First-principles data

rhombohedral Ru2Ni3Cu2(11-20) slab [#166], 6.5 Å thick layer by r2SCAN -> mean nearest-neighbour (NN) spacing 2.410 Å, film thickness t from the outermost nuclear positions 5.103 Å, minimum nearest-neighbour distance 2.325 Å
melilite-type Be2Y2SiO7(100) slab, 7.3 Å thick layer by HSE06 -> mean nearest-neighbour (NN) spacing 1.681 Å, film thickness t from the outermost nuclear positions 6.030 Å, minimum nearest-neighbour distance 1.495 Å
hexagonal Sc6RuP2(10-10) slab [#189], 6.2 Å thick layer by r2SCAN -> mean nearest-neighbour (NN) spacing 2.643 Å, film thickness t from the outermost nuclear positions 4.797 Å, minimum nearest-neighbour distance 2.599 Å
monoclinic La2AuP2O(110) slab [#12], 4.0 Å thick layer by r2SCAN -> mean nearest-neighbour (NN) spacing 2.297 Å, film thickness t from the outermost nuclear positions 3.600 Å, minimum nearest-neighbour distance 2.229 Å